Computed values

Ag5Cu (P-3m1), (10-10) surface, 12.3 Å film
functional: HSE06
electronic density of states near the Fermi level (within about 0.2 eV): 0.218 states/eV per atom

cubic Ca8PN4 (F-43m)
functional: PET-OMat-S (machine-learned potential)
ΔE_f: -0.82 eV per atom

tetragonal Y2FeCo3Si4 (P-4m2), neutral Co vacancy defect (site 3 of 3), 40 atoms/cell
functional: r2SCAN
average outward displacement of the defect's nearest neighbors: -0.161 Å
maximum host-atom displacement: 0.179 Å

tetragonal GaGe2Sb (I-42d), neutral antisite Ga on the Ge sublattice, 32 atoms per supercell, pure elements as reference
functional: SevenNet-0 (machine-learned potential)
defect formation energy: 0.06 eV

Pb6SSe3Te2 (Pmm2), Bi substituting for Pb (site 1 of 6), 1 in 24
functional: HSE06
remark: doubtful: it includes the strain energy of another functional's geometry
substitution energy E_sub: 1.12 eV

hexagonal ZrPt3Al2 (P63/mmc), substitutional Ni on the Al site, 1/12 substitution
functional: MACE-MPA-0 (machine-learned potential)
substitution energy E_sub: 1.43 eV

rhombohedral Sr2CuGa (R3m), substitutional Ca on the Sr site (site 1 of 2), 1/14 substitution
functional: r2SCAN+D3(BJ)-ATM
remark: doubtful: it includes the strain energy of another functional's geometry
substitution energy E_sub: -0.03 eV

MgVI4 (R-3m), Li substituting for Mg, 1 in 4
functional: r2SCAN+D3(BJ)
remark: doubtful: the moment doesn't fit the electron count, so bands are partly filled on this k-mesh
computed largest spacing between adjacent energy levels near the Fermi level: 1.934 eV
computed HOMO-LUMO gap: 0.000 eV